{"formula": "rock salt ZnO with Mg on 33.3% of the cation sites", "case": "stress-free, one quasi-random Zn32Mg16O48 cell", "xc": "DFT-PBEsol", "remark": "the same calculation in r2SCAN+rVV10 missed its lab check", "energy relative to the wurtzite phase [meV per formula unit]": 72.9}
{"formula": "substrate-free film comprising 8 (111) cation planes of the cubic ZrO2 crystal (P-43m)", "case": "clean surface, symmetry-constrained", "xc": "r2SCAN+rVV10", "remark": "not checked against measurements; keeps its phase only while its symmetry is held", "effective coordination number in cation layer 1 (counted from the face with the higher vacuum level)": 6.5, "effective coordination number in cation layer 2 (counted from the face with the higher vacuum level)": 7.3, "effective coordination number in cation layer 3 (counted from the face with the higher vacuum level)": 7.3, "effective coordination number in cation layer 4 (counted from the face with the higher vacuum level)": 7.2, "effective coordination number in cation layer 5 (counted from the face with the higher vacuum level)": 7.2, "effective coordination number in cation layer 6 (counted from the face with the higher vacuum level)": 7.3}
{"formula": "hydrolytic Si–N bond scission by H3O⁺ in aqueous acid for silicon oxynitride modeled as the Si(OSiH3)2(NH2)-NHSiH3 cluster", "case": "extra explicit waters: 3, etchant: 1 M, mechanism: associative", "xc": "ωB97M-V/SMD//B3LYP-D4", "remark": "this method missed its lab check; ωB97M-V's Si-N barriers are far below those from measured etch rates", "Gibbs energy barrier at 25 °C (largest rise from the reactants or any minimum reached first) [kJ/mol]": 23.7, "log10 of the Eyring rate per bond in s⁻¹ (25 °C, 1 mol/L of etchant)": 8.6, "log10 of the second-order Eyring rate constant per bond in L mol⁻¹ s⁻¹ (25 °C, dilute limit)": 8.6}
{"formula": "gas-phase reaction HfCpCl3 + Si(OOH)(OSiH3)3 → Hf(OOSi(OSiH3)3)Cl3 + CpH", "case": "second reactant: a molecular model of a hydroperoxide; surface modeled: silica", "xc": "ωB97M-V//ωB97X-D3(BJ)", "remark": "another of the model's groups binds in the highest saddle, which may lie too low", "Eckart tunneling factor at the highest transition state (100 °C)": 2.4, "Eckart tunneling factor at the highest transition state (200 °C)": 1.7, "Eckart tunneling factor at the highest transition state (300 °C)": 1.4, "Eckart tunneling factor at the highest transition state (400 °C)": 1.3}